Pd4B in R-3m
functional: PBEsol
energy of formation: -0.14 eV per atom

CrMnPt6 in P4/mmm
functional: LDA
energy of formation: -0.20 eV per atom

SnGePb10 in P3m1
functional: LDA
remark: doubtful: it includes the strain energy of another functional's geometry
energy of formation: 0.28 eV per atom

CsLuCdSe3 in Cmcm
functional: PBEsol
energy of formation: -1.31 eV per atom

GeSi3 in P-4m2
functional: r2SCAN+SOC
remark: doubtful: it includes the strain energy of another functional's geometry
energy of formation: 0.01 eV per atom

Hf6NiGa2 in P-62m
functional: r2SCAN
energy of formation: -0.43 eV per atom

Hf2TaS2Se4 in Cm
functional: LDA
remark: doubtful: it includes the strain energy of another functional's geometry
energy of formation: -1.25 eV per atom

CuAlOTe in P4/nmm
functional: BEEF-vdW
energy of formation: -0.98 eV per atom

GaAl4NAs4 in Imm2
functional: PBEsol
energy of formation: -0.42 eV per atom

PbHg5S4Se2 in P3m1
functional: TPSS
remark: doubtful: it includes the strain energy of another functional's geometry
energy of formation: -0.14 eV per atom

TaNb2Mo8 in C2/m
functional: SevenNet-l3i5 (machine-learned potential)
energy of formation: -0.13 eV per atom

W2MoS2Se2Te2 in P3m1
functional: HSE06+D3(BJ)
remark: doubtful: it includes the strain energy of another functional's geometry
energy of formation: -0.57 eV per atom

Mg2NiAg in Fm-3m
functional: PBEsol
energy of formation: -0.13 eV per atom

TiRu6Al5 in Cmmm
functional: PET-OMat-S (machine-learned potential)
energy of formation: -0.67 eV per atom

Cu2ZnTiS2Se2 in Fmm2
functional: HSE06
energy of formation: -0.82 eV per atom

Fe3Pt5CoNi in Pm
functional: r2SCAN
remark: doubtful: it includes the strain energy of another functional's geometry
energy of formation: -0.29 eV per atom